First-principles data

CdAl4Sb4S in R3m, S vacancy, in the growth that favours it most by r²SCAN+rVV10 with HSE06 band edges → charge-state +2 formation energy (E<sub>F</sub> at the VB maximum) 1.56 eV, charge-state +1 formation energy (E<sub>F</sub> at the VB maximum) 1.75 eV, charge-state 0 formation energy (E<sub>F</sub> at the VB maximum) 1.50 eV
alpha-quartz GeO2 in P3121, Hf on Ge's site next to a vacancy of O by PBE0 → pairing energy for Hf<sub>Ge</sub><sup>×</sup> + V<sub>O</sub><sup>••</sup> → (Hf<sub>Ge</sub>–V<sub>O</sub>)<sup>••</sup> (positive means attraction) 1.05 eV, pairing energy for Hf<sub>Ge</sub><sup>×</sup> + V<sub>O</sub><sup>×</sup> → (Hf<sub>Ge</sub>–V<sub>O</sub>)<sup>×</sup> (positive means attraction) -0.53 eV
Mg<sub>2</sub>SnSiAs<sub>4</sub> in I-4, Li<sub>Mg</sub>, site 2c at 0 0.5 0.25, in the growth that favours it most by r²SCAN+rVV10 with HSE06 band edges → formation energy (E<sub>F</sub> = E<sub>g</sub>/2) 0.37 eV
zinc telluride in F-43m, Al<sub>Zn</sub>-N<sub>Te</sub> by hybrid DFT (HSE06) (remark: shallow levels aren't counted) → q (only stable state) 0 e
Rb<sub>2</sub>TbYO<sub>4</sub> in P-3m1, V<sub>Rb</sub> by r²SCAN with HSE06 band edges (remark: further charges may be stable) → zero-phonon line for electron capture in charge state 0 4.49 eV, structural relaxation energy after a defect of charge 0 captures an electron 0.96 eV, mean phonon energy of the q → q − 1 electron-capture transition with q = 0 45 meV, lower bound on the HR factor for electron capture at charge 0 21.4, configuration-coordinate crossing-point barrier for electron capture by the 0 charge state 3.25 eV, emission peak energy for radiative electron capture in charge state 0 3.53 eV
Sr6YMn0.75Sc0.25(BO3)6 in P-1, random alloy by r²SCAN+U → ΔH<sub>mix</sub> 0.4 meV atom⁻¹, solid-solution interaction parameter W 0.075 eV per shared site, net spin magnetic moment per atom 0.09 Bohr magnetons per atom, crystallographic density D<sub>x</sub> 4.27 g/cm³, deviation from Vegard's law, (V − V<sub>Vegard</sub>)/V<sub>Vegard</sub> 0.0 %
Zr(PO<sub>4</sub>)F in C2/c, Nb<sub>Zr</sub> by r²SCAN with HSE06 band edges → number of unpaired electrons in the +1 charge state 0.00, number of unpaired electrons in the 0 charge state 1, number of unpaired electrons in the -1 charge state 2
CsNbB2O6 in Pmn21, (110) surface, ending in B over 2 O by DFT (r2SCAN) → E<sub>surf</sub> 0.71 J/m2
La<sub>2</sub>Mg<sub>4</sub>RhIr(1 0 0) slab in Amm2, outermost layer a half-occupied layer of Mg, subsurface LaRh by DFT (r2SCAN) → work function φ 3.24 eV
NaZnP in P4/nmm, Al<sub>Zn</sub> by DD-RSH-CAM → trap level E<sub>t</sub> − E<sub>v</sub> (+1/0) 2.14 eV, trap depth E<sub>c</sub> − E<sub>t</sub> (+1/0) 0.02 eV
PbCrO(BO3) in Pnma, (101) surface, ending in O over B, Pb, 2 O, Pb and O, from the bulk band edges by r²SCAN+U → CBM depth below vacuum 3.39 eV
Ba<sub>3</sub>Te<sub>4</sub>O<sub>11</sub>(0 1 0) slab in P-1, outermost layer Ba, subsurface O, from the bulk band edges by hybrid DFT (HSE06) → valence band maximum below the vacuum level 5.32 eV
HfZrO4 in Pc, La on Zr's site next to a vacancy of O, an ordered alloy by hybrid DFT (HSE06) → pairing energy for E<sub>F</sub> at midgap (positive means attraction) 1.19 eV, pairing energy for E<sub>F</sub> at the CBM (positive means attraction) 0.27 eV, pairing energy for neutral pair from neutral constituents (positive means attraction) 4.12 eV
gallium fluoride in R-3c, Ga<sub>i</sub> by r²SCAN with HSE06 band edges (remark: further charges may be stable) → trap level E<sub>t</sub> − E<sub>v</sub> (+3/+1) 5.40 eV, trap depth E<sub>c</sub> − E<sub>t</sub> (+3/+1) 2.35 eV
Sc<sub>2</sub>Te in Pnma, isolated W solute atom by DFT (r2SCAN) (remark: it replaces Te; with a chemical potential of -2.72 eV for the replaced atom) → solution energy referenced to the solute's elemental chemical potential 0.78 eV
MgVRhIr(1 0 0) slab in P4mm, outermost layer RhIr, subsurface MgV by DFT (r2SCAN) → work function φ 4.21 eV